DFT results

MS-B86bl predicts that MgTi4InN2 (P-6m2, #187) has an atomic volume of 14.6 Å^3/atom. PET-OMat-S (machine-learned potential) gives ordered Mg1.5Cd1.5Pt2Au (I4/mmm, #139) an atomic volume of 17.4 Å^3/atom. r²SCAN predicts that WRu (P42/mmc, #131) has an atomic volume of 15.0 Å^3/atom. r²SCAN predicts that Y2B2O4SeS (Cm) has an atomic volume of 18.9 Å^3/atom. MS2 predicts that Co2Al2Si (P-3m1, #164) has an atomic volume of 12.6 Å^3/atom. MACE-MPA-0 (machine-learned potential) predicts that SrYZn4 (Immm, #71) has an atomic volume of 22.7 Å^3/atom. r²SCAN gives ZrNi4In (F-43m) an atomic volume of 13.5 Å^3/atom. SG4 predicts that SnGe4SSe4 (R3m) (-1% uniaxial strain along [0001]) (remark: doubtful: it relaxed to a cell whose proportions differ from the given one's by over 8%) has an atomic volume of 21.7 Å^3/atom. GGA-PBEsol predicts that RhNiAl2 (Cm, #8) has an atomic volume of 12.8 Å^3/atom. PET-OMAD-S (machine-learned potential) predicts that ordered In0.375Ga0.625As (R3m, #160) has an atomic volume of 24.8 Å^3/atom. GGA-PBEsol gives RuPtO4 (Cmmm, #65) (at 2 GPa) an atomic volume of 10.5 Å^3/atom. GGA-PBEsol gives Au2AgZn (P4/mmm) (at 12 GPa) an atomic volume of 15.0 Å^3/atom.